First-principles data

compound & symmetry & theory & result \\
\hline
VW4Cr & P4/mmm & r²SCAN & unscreened Drude plasma frequency ħω_p 6.51 eV; lowest principal unscreened plasma frequency 6.42 eV; total solar absorptance of an opaque surface 37 %; fraction of daylight transmitted by a 10-nm-thick film 15 %; width of the hyperbolic region 0.00 eV; average interband contribution to Im(ε) in the 800–2500 nm range 33 \\
TbPtIn & P-62m & r²SCAN & interband contribution to ε_2 at 3 eV 11; interband contribution to ε_2 at 5 eV 8.0 \\